Calculated properties

Task: estimate the HISS + transition-state theory with a kT/h prefactor result for a singly coordinated O bonded to one Si near the a-SiO₂/monolayer MoS₂ interface (1.6 Å into the amorphous SiO2 from interface 1, total charge 0, reaction: O-H + H′2 → O-H′ + HH′) (remark: one path at one site in one model; the same calculation in HSE06 missed its lab check).
Answer: log₁₀ of the forward reaction rate (s⁻¹) including zero-point energy at 125 °C -16.5, log₁₀ of the forward reaction rate (s⁻¹) including zero-point energy at 400 °C -4.3, log10 k_r (s⁻¹, ZPE-corrected, T = 125 °C) -16.4 and log10 k_r (s⁻¹, ZPE-corrected, T = 400 °C) -4.2

Q: What does r²SCAN give for an O atom (bonded to 3 Ga; to 3 Ga and 1 Zn without the defect; 3.05 Å from the defect) at an O vacancy holding one H (charge -1; as H on metal; the missing O was bonded to 2 Ga and 1 Zn; nearest metals Ga at 1.7 Å, Zn at 2.0 Å, Ga at 2.5 Å, Zn at 3.0 Å and Ga at 3.1 Å) in amorphous gallium-zinc oxide (2:1 Ga:Zn) (remark: such values missed their lab check; a learned potential made the glass; metals trap two of the electrons)?
A: The nuclear quadrupole coupling constant C_Q of ¹⁷O is 4.69 MHz and the electric field gradient asymmetry parameter is 0.87.

Task: estimate the r²SCAN result for the point defect Oᵢ in MgO (total magnetization (μB): 1 for q = +1, 0 for q = 0) (remark: this method missed its lab check).
Answer: trap level E_t − E_v (0/1+) 0.08 eV and trap depth E_c − E_t (0/1+) 5.61 eV

Q: What does rev-vdW-DF2 give for H/CoAl(110) (Al/Co termination, I precoverage 3.3 nm⁻²) (0.91 nm² of surface per periodic cell) (remark: this method missed its lab check on clean surfaces)?
A: The ΔE_f (vs. H₂(g)) is -0.83 eV and the weakening of adsorption relative to the clean surface (positive if weaker) is -0.09 eV.

Q: What does rev-vdW-DF2 give for the reaction Ti(CH3)Cl3* + H* → Ti(CH3)Cl2* + HCl* on Al-terminated Al3Ti(110) (remark: this method missed its lab check; DFT didn't follow the whole path)?
A: The activation energy relative to the separately adsorbed reactants is 1.89 eV.

Q: What does r²SCAN give for Si diffusion along the coincidence interface of Rh(111) with Al-terminated α-Al2O3(0001) (matched at 3:1 surface cells, rotated by 30°, Al2O3 strained by -2.2% and -2.2%) (remark: this method missed its lab check; an idealized interface; the cell's two interfaces act on each other across the thin layer)?
A: The energy of the segregated solute minus that at its most stable site in bulk Rh is -0.43 eV.

Task: estimate the DD-PBE0 on HSE06 geometries result for the V_O–Sc_Hf complex in baddeleyite-type HfO₂ (charge 0, spin 1/2, on the O site with 3 Hf at a mean 2.08 Å, about C1 symmetry, nucleus: Hf with 7 O at 2.05 to 2.25 Å, 3.38 Å from the atom with the most spin) (remark: hardly checked against measurements for such a metal; the orbital term is left out, and may be large; the isotropic part lacks core polarization).
Answer: isotropic hyperfine coupling constant of ¹⁷⁷Hf 16.3 MHz and axial part (A∥ − A_iso)/2 of the ¹⁷⁷Hf hyperfine tensor 0.43 MHz

Q: What does HSE give for the point defect Cr_Zr in monoclinic ZrO₂ (charge -2, spin 2, about C1 symmetry, nucleus: Zr with 7 O at 2.05 to 2.32 Å, 3.52 Å from the atom with the most spin)?
A: The atomic spin population (Voronoi partitioning) is 0.006 electrons, the s-projected spin magnetization within the atom's PAW sphere is 0.001 electrons and the d-projected spin magnetization within the atom's PAW sphere is 0.005 electrons.

Q: What does r²SCAN give for a V_O carrying 2 extra F atoms near the Si₄O₅N₂/Si(001) heterointerface (distance from interface 1 into the amorphous Si₄O₅N₂: 1.5 Å) (remark: one site in one model; shallow levels aren't counted)?
A: The equilibrium charge state for any Fermi level position in the Si gap is 0.00 e.

Q: What does TASK give for an O vacancy with added 2 H near the interface of SiO2 on Si(001) (model 3) (0.4 Å into the amorphous SiO2 from interface 1) (remark: one site in one model; shallow levels aren't counted)?
A: The equilibrium charge state for any Fermi level position in the Si gap is 0.00 e.

Task: estimate the r2SCAN ΔSCF on HSE06 geometries result for an O atom (bonded to 3 Al at 1.75 to 1.96 Å; 4.3 Å from the defect's centre; 4.7 Å into the amorphous Al2O3 from the interface) at an O vacancy (charge +2; 3.0 Å into the amorphous Al2O3 from the interface) in a stack of amorphous ZrO2 on amorphous Al2O3 (remark: atoms' shifts narrowly missed their lab check; one small model of the interface; includes a wider rearrangement of the stack).
Answer: change in the same atom's O 1s binding energy on introducing the defect 1.48 eV

Q: What does r2SCAN+rVV10 give for C₂H₄(ads) on freestanding ML-WS₂ (molecular adsorption, coverage 0.72 nm⁻²)?
A: The Bader net charge on the adsorbed molecule or its fragments is 0.01 e and the shift in the local vacuum level above the surface upon adsorption is -0.04 eV.

Q: What does TASK on r2SCAN geometries give for InGaZnO₄ (R3m) doped with thallium to 7.7×10²⁰ atoms/cm³ (6.25% of the gallium sites) (periodically doped crystal, Ga and Zn segregated by layer, neutral dopants, cell held at the pristine r2SCAN size and shape, no spin-orbit interaction) (remark: not checked against measurements)?
A: The shift with doping of the lowest-lying state of the split conduction band minimum (CBM) is -0.195 eV, the unfolding weight of the lowest-energy CBM sublevel is 92 %, the change in energy on doping of the second-lowest level arising from the conduction band edge splitting is 1.359 eV and the spectral weight of the second-lowest CBM-derived level is 7 %.

Task: estimate the r2SCAN+rVV10 on rescaled r2SCAN geometries result for Cl trapped at a vacancy of N in TaN in P-6m2 (Cl next to 6 Ta and 8 N) (remark: not checked against measurements; the small cell strains the interstitial, raising its energy).
Answer: interstitial Cl–vacancy binding energy without zero-point correction (positive = attractive) 8.71 eV and Cl–vacancy binding energy (relative to interstitial Cl, positive for attraction, with r2SCAN ZPE correction) 8.71 eV

Q: What does HSE06-D3//r2SCAN+rVV10 give for SiH(NMe2)3 adsorbed on Si(100)-(2×1), with one F on each dimer atom (coverage 0.85 per nm², intact) (remark: not checked against measurements)?
A: The ΔE_ads (negative means binding) is -0.54 eV.

Task: estimate the rev-vdW-DF2 result for the reaction of adsorbed MoBr₄ with adsorbed H to form adsorbed MoBr₃ and adsorbed HBr on the Si-terminated (110) facet of Mo₅Si₃ (remark: this method puts whole depositions too far uphill).
Answer: reaction energy with each species adsorbed separately -0.19 eV

Task: estimate the GGA-PBEsol result for Cu on the Al site at the coincidence interface between NiAl(110) and Si-terminated 3C-SiC(111) (one impurity atom per 1.16 nm², near-coincidence match of 10:14 surface cells, in-plane rotation 10.9°, misfit accommodated by straining SiC 1.4% and -0.6%) (remark: not checked against measurements; an idealized interface, with no sites tried inside the SiC).
Answer: E_seg,min (from a substitutional site in bulk NiAl, negative if bound) -0.26 eV

Q: What does r²SCAN give for an O atom (bonded to 4 Zn; 3.01 Å from the defect) at interstitial H (charge -1; as a hydroxyl; nearest metals Zn at 2.3 Å, Zn at 2.5 Å, Zn at 2.5 Å, Zn at 2.5 Å and In at 2.8 Å) in amorphous In-Zn oxide (In:Zn = 1:5) (remark: not checked against measurements; a learned potential made the glass; it may ionize in a larger cell; metals trap two of the electrons, and in HSE06 such forms are almost never as stable as charge +1; includes a lasting rearrangement of the glass; without the cell's charged background, about 0.2 eV higher per unit of positive charge; with the core hole its sign may differ)?
A: The O 1s binding energy shift without final-state effects, relative to the O average in the defect-free film is -0.22 eV and the initial-state contribution to the O 1s binding energy shift, referenced to the same atom with no defect present is -0.29 eV.

Q: What does rev-vdW-DF2 on r2SCAN+rVV10 geometries give for the reaction Si-O + HCl → Si-Cl + H-O of one molecule with one Si-O bond in BSG oxide with a 4:15 B-to-Si atomic ratio (simulation cell Si₃₀B₈O₇₂) (attack on Si bonded to 4 O, cleaving one typical 1.62 Å bond to O that bridges 2 Si at 130°) (remark: barely checked against measurements; the glass is a bond-switching model; probably about 0.2 eV too low, to judge by coupled cluster on molecules; the highest of 2 saddles)?
A: The transition state energy E_TS (referenced to the free gas and pristine glass) is 1.46 eV and the E_act with respect to the molecule's most favorable state next to the bond is 0.76 eV.

Task: estimate the HSE06 on r2SCAN geometries result for an O atom (bonded to 1 Ga and 2 Zn; 3.85 Å from the defect) at interstitial H (charge +1; as a hydroxyl; nearest metals Ga at 2.4 Å, Zn at 2.6 Å, Ga at 3.2 Å, Zn at 3.4 Å and Zn at 3.6 Å) in amorphous gallium-zinc oxide (1:1 Ga:Zn) (remark: such values missed their lab check; a learned potential made the glass; includes a lasting rearrangement of the glass).
Answer: nuclear quadrupole coupling constant C_Q of ¹⁷O 5.01 MHz

Task: estimate the ωB97M-V/SMD//B3LYP-D4 with 12 explicit outer waters result for aqueous [Cu(C8H4O4)(H2O)2]⁻ (T-shaped, singlet, ligand bound by 1 carboxyl O; ligand, in any protonation state: phthalate).
Answer: net intrinsic atomic orbital charge of the outer-sphere water molecules -0.30 e

Task: estimate the r²SCAN result for Cl at a vacancy of Ti near Ti on Al's site in Al₂Ti in Cmmm (replacing one 4j Al atom, with the a axis shorter than b).
Answer: distance from the Cl defect atom to the nearest Ti site of the perfect lattice 0.87 Å

Task: estimate the RPBE//rev-vdW-DF2 result for the reaction Si2H6* → 2 SiH3* on Co/Si-terminated CoSi(100) precovered with 3.2 Me-amd per nm² (1.56 nm² cell, Me-amd: N,N'-dimethylacetamidinate) (remark: the layer has a lower arrangement that the search missed; the saddle has no imaginary mode on a rigid slab; the clean surface's cell may differ in width).
Answer: transition-state energy relative to that on the clean surface, both referenced to the gas phase 2.14 eV

Task: estimate the HSE result for Na on Al's site in InAlP2 in P-4m2.
Answer: shortest Na–Al bond length, q = +4 2.65 Å, displacement of Na from the lattice site in charge state +4 2.64 Å, shortest Na–P bond length, q = +2 2.66 Å, displacement of Na from the lattice site in charge state +2 2.65 Å, shortest Na–P bond length, q = 0 2.66 Å and displacement of Na from the lattice site in charge state 0 0.27 Å